[PBEsol ΔSCF on r2SCAN+rVV10 geometries] clean MgO(100), surface Mg atom (bonded to 5 O, and to Cl of the adsorbate; 0.1 Å above the adsorbate-free surface's top heavy atom; one of 4 alike) beside intact adsorbed ZrCl4, coverage 0.71 × 10¹⁴ cm⁻² (remark: its lab check passed, but had no case like this; its calibration, in a metal, may not carry over; a bond of the surface opens): Mg 2p3/2 core ionization energy (relative to the vacuum level of the surface with no adsorbate, calibrated using one experimental peak) = 53.88 eV